| Compound | Case | Method | Remark | est. post-escape outward K.E. of H (recoil energy 6.189 eV) [eV] | est. post-escape outward K.E. of H (recoil energy 7.44 eV) [eV] |
|---|---|---|---|---|---|
| GaAs(110) with one OH on each top Ga and one H on each top As | recoil ejection of H from the surface, hydrogen at the very top of the slab, attached through 1 H–O bond, recoiling perpendicularly outward, 0 K, 1.35 nm² cell | r2SCAN molecular dynamics | not checked against measurements | 0.17 | 1.69 |